Calculated properties

The reaction Hf(OiPr)4 → Hf(OiPr)3* + OiPr* (Hf(OiPr)4 = tetraisopropoxohafnium) on amorphous Ta2O5 with 4.7 OH per nm² (1.27 nm² cell) was studied in r²SCAN+rVV10 (remark: this method missed its lab check on barriers; crowded by its periodic images; one patch of a glass that a learned potential made; the adsorbed molecule has a nearly broken bond; the saddle may be that of another motion; the slab has a lower form), where its reaction barrier from the adsorbed state equals 1.08 eV.

The etch step (*C)3SiF + HF(g) → (*C)2SiF2 + *CH (HF breaking the Si-C back bond) on 4H-SiC(0001) with a monolayer of H (one on each outermost Si atom) (simulation box with 0.98 nm² in-plane area) was studied in RPBE//r²SCAN+rVV10 (remark: r2SCAN+rVV10 missed its lab check on barriers; on the hexagonally stacked one of this polytype's two terraces), where its activation energy Ea with respect to the adsorbed reactant state equals 2.92 eV, its saddle-point energy relative to the separated-reactant asymptote equals 2.84 eV and its backward barrier equals 1.43 eV.